Computed values

PBE+D3 run on LiSrAl2InP4 [P-42m] (remark: doubtful: the cell and its end members may not have kept one structure) finished: energy of mixing from LiSrIn3P4 and LiSrAl3P4 in the P-43m structure = -13.66 meV/atom